DFT results

CaGaSnH [P3m1] / r²SCAN / Ga–H nearest-neighbor distance 1.70 angstrom / Ca–H nearest-neighbor distance 2.52 angstrom / Ga–Sn nearest-neighbor distance 2.64 angstrom
GeNb2O6 [Cc] / r²SCAN / average electron effective mass 2.90 m₀
Ag3HS2 [R-3m] / r²SCAN / electron mass m* in the basal (ab) plane 0.42 m₀ / electron effective mass along the c axis 0.38 m₀
PtVSe5 [Cmcm] / HSE / calculated E_gap 0.00 eV
C6H6CdN4O4 [P-1] / r²SCAN+rVV10 shifted to the HSE06 gap / long-wavelength refractive index 1.83 / electronic part of the relative permittivity (εel) 3.33 / index of refraction at 589 nm 1.89 / Δn(λ → ∞) 0.406 / birefringence (λ = 589 nm) 0.478 / νd 15
Np2Co2In [P4/mbm] / r²SCAN / magnetization M 1.21 μ_B/atom
Li2ZnGa [F-43m] / r²SCAN / mean atomic volume 14.2 Å3/atom
La3AgSi2 [Pnma] / r²SCAN / La 5d orbital occupancy per atom 2.1 / occupied La 5d band center relative to the Fermi level -1.81 eV / La 4f orbital occupancy per atom 0.1 / occupied La 4f band center relative to the Fermi level -1.34 eV / Ag 4d orbital occupancy per atom 9.7 / occupied Ag 4d band center relative to the Fermi level -5.49 eV
Ba3FeSb2O9 [C2/m] / r²SCAN+U / magnetization M 0.00 μ_B/atom
Pt3In2Ge [Cmcm] / r²SCAN / DOS at EF 0.32 per eV per atom
Ca2Mg [I4/mmm] / r²SCAN / formation enthalpy -0.05 eV/atom
TiFeRuIr [F-43m] / r²SCAN / incompressibility 242 GPa
BaAg4Al [P-6m2] / r²SCAN / resistivity–mean free path product along the worst axis 22.9 ×10⁻¹⁶ Ω m²
Li3CuNp2S6 [C2/m] / HSE / calculated E_gap 1.64 eV
CaAu3Al2 [Pnma] / r²SCAN / partial DOS of Ca 3d states at EF per eV and Ca atom 0.42 / partial DOS of Au 5d states at EF per eV and Au atom 0.072 / partial DOS of Al 3p states at EF per eV and Al atom 0.41
Li2SrSnO4 [I-42m] / r²SCAN / Sn–O nearest-neighbor distance 1.97 angstrom / Li–O nearest-neighbor distance 2.03 angstrom / Sr–O nearest-neighbor distance 2.50 angstrom